DFT results

Task: estimate the PBEsol result for a Bi atom occupying a Ge lattice site in CdCuGe (Ima2) (on 1 of 8 sublattice sites).
Answer: density of states within about 0.4 eV of the Fermi energy 0.350 states/eV per atom

Task: estimate the AM05 result for the (001) face of galena (lead(II) sulfide) (Fm-3m) (12.0 Å thick).
Answer: electron affinity χ 3.15 eV
Experiment gives PbS (Fm-3m) an electron affinity of 4.6 eV (300 K).

Task: estimate the HSE06@PBE result for a (010)-oriented ordered Hf0.5Zr0.5O2 surface (Pc) (5.0 Å thick).
Answer: theoretical band gap Eg 5.30 eV

Task: estimate the LDA result for a (10-10)-oriented wurtzite boron phosphide surface (8.3 Å thick).
Answer: valence band maximum below the vacuum level 5.35 eV

Task: estimate the HSE06@PBE result for ordered Si0.5Ge0.5O2 (P21/c).
Answer: theoretical band gap Eg 4.56 eV

Task: estimate the PBEsol result for In3GaAs2Sb2 (Pmm2).
Answer: E_form -0.12 eV atom⁻¹

Q: What does PBEsol give for a neutral Se vacancy in beryllium selenide (BeSe) (P63mc) ((0001) biaxial strain ε = -3%, 36-atom cell, Se-rich limit)?
A: The energy of formation is 4.37 eV.

Q: What does PBEsol give for a Nb atom occupying a Ta lattice site in tantalum diarsenide (TaAs2) (C2/m) (25% Nb-doped)?
A: The a-axis lattice constant is 9.340 Å, the lattice constant b is 3.373 Å, the lattice parameter c is 7.756 Å, the average distance from the impurity site to the 11 nearest atoms is 2.839 Å and the ΔV_atom/V_atom is 0.023 %.

Q: What does LDA give for a (11-20)-oriented Y2ScInN4 surface (R3m) (8.4 Å thick) (remark: doubtful: it includes the strain energy of another functional's geometry)?
A: The surface formation energy is 2.50 J/m².

Task: estimate the r2SCAN result for a (100)-oriented SrLaCuO4 surface (I4mm) (7.6 Å thick).
Answer: density of states within about 0.2 eV of the Fermi energy 0.250 states/eV per atom

Q: What does LDA give for a (11-20)-oriented alpha-germanium monotelluride surface (8.3 Å thick)?
A: The electron affinity χ is 4.10 eV.
As measured, GeTe (R3m) has an electron affinity of 4.2 eV (2e+20 carriers per cm³, from Al-Al2O3-GeTe junction, tunnelling).

Q: What does PBE give for a (110)-oriented TiWNi2 surface (P4/mmm) (3.7 Å thick) (remark: doubtful: it includes the strain energy of another functional's geometry)?
A: The surface formation energy is 2.38 J/m².

Q: What does r2SCAN give for a (100)-oriented ordered Ta0.5Nb0.5P surface (Imm2) (9.9 Å thick)?
A: The work function Φ is 4.70 eV.

Q: What does PBE give for ordered Ge0.75Si0.25 (P63mc) (ε_biaxial = -1.6%, strain plane (0001))?
A: The theoretical energy separation between the highest filled and lowest empty states is 0.125 eV.

Task: estimate the PBE result for the (100) face of umangite (Cu3Se2) (12.8 Å thick).
Answer: density of states within about 0.2 eV of the Fermi energy 0.733 states/eV per atom

Q: What does LDA give for the (001) face of elemental silver (Ag) (6.1 Å thick)?
A: The density of states within about 0.2 eV of the Fermi energy is 0.345 states/eV per atom.

Task: estimate the PBE result for TiWC2 (R-3m).
Answer: average volume per atom 10.3 Å3/atom

Q: What does PBE give for K3TaNb2O9 (Cmmm) (remark: doubtful: it includes the strain energy of another functional's geometry)?
A: The E_form is -2.57 eV atom⁻¹.

Q: What does PBEsol+D3(BJ) give for a sheet of W2S3Se (C2/m) (2 layers)?
A: The cleaving energy is 0.92 J/m².

Task: estimate the r2SCAN result for ordered Si1.5Ge1.5N4 (Pm) (remark: doubtful: it includes the strain energy of another functional's geometry).
Answer: enthalpy of mixing ΔH_mix from the P63/m end members Si3N4 and Ge3N4 17.80 meV atom⁻¹

Task: estimate the revPBE result for a C atom occupying a N lattice site (next to 3 Nb and 3 Ta) in TaNb2V3N6 (P-6m2) (5.56% C-doped).
Answer: density of states within about 0.4 eV of the Fermi energy 0.252 states/eV per atom

Task: estimate the r2SCAN+D3(BJ) result for a (11-20)-oriented In2GaAs3 surface (P3m1) (8.6 Å thick).
Answer: electron affinity χ 4.03 eV

Q: What does PBE+D3(BJ) give for a sheet of MnReS4 (P-1) (1 layer)?
A: The valence band maximum below the vacuum level is 5.77 eV.

Task: estimate the CHGNet 0.3.0 (machine-learned potential) result for the (100) surface of Sr2TiSnO6 (I4/m) (11.3 Å film).
Answer: surface formation energy 0.86 J/m²

Task: estimate the PBE result for a neutral interstitial B atom in tungsten (W) (32 atoms per supercell).
Answer: density of states within about 0.4 eV of the Fermi energy 0.495 states/eV per atom

Task: estimate the rev-vdW-DF2 result for a nanosheet of ordered HfS0.5Se1.5 (Pm) (N = 2 layers).
Answer: electron affinity χ 5.32 eV

Q: What does r2SCAN give for Mg2CdZnTe2O2 (Pm)?
A: The mean interatomic distance between tellurium and its 4 nearest neighbouring atoms is 2.876 Å.

Task: estimate the PBEsol result for the (100) surface of YSc5N6 (C2/m) (4.9 Å film) (remark: doubtful: it includes the strain energy of another functional's geometry).
Answer: surface formation energy 3.24 J/m²

Task: estimate the r2SCAN+rVV10 result for a nanosheet of ordered MoS1.5Te0.5 (P21/m) (N = 2 layers).
Answer: electron affinity χ 4.89 eV

Q: What does PBEsol give for a (110)-oriented WMoGeSi3 surface (P4mm) (9.1 Å thick)?
A: The surface formation energy is 2.31 J/m².

Task: estimate the MACE-MPA-0 (machine-learned potential) result for ThPt3 (P63/mmc).
Answer: shear modulus (VRH average) 55.27 GPa, Young's modulus E in the Hill approximation 150.2 GPa, elastic modulus C11 285.1 GPa, elastic modulus C12 155.9 GPa, elastic modulus C13 128.2 GPa and elastic modulus C33 223.3 GPa

Q: What does MACE-MPA-0 (machine-learned potential) give for a Zn atom occupying an Al lattice site in Ga3AlSb2As2 (P-4m2) (on 1 of 4 sublattice sites)?
A: The substitution energy is 0.21 eV.